Q: What does HSE06 + spin-orbit coupling give for electrons in K2Cu2ThS4 (space group C2/m)?
A: The thermopower S with 1e+18 carriers/cm³ at 600 K is -614 μV/K, the thermopower S with 1e+19 carriers/cm³ at 600 K is -416 μV/K, the thermopower S with 1e+20 carriers/cm³ at 600 K is -219 μV/K and the thermopower S with 1e+21 carriers/cm³ at 600 K is -52 μV/K.

Task: estimate the r²SCAN result for La2Ni5C3 (space group P4/mbm).
Answer: formation energy per atom -0.3 eV atom⁻¹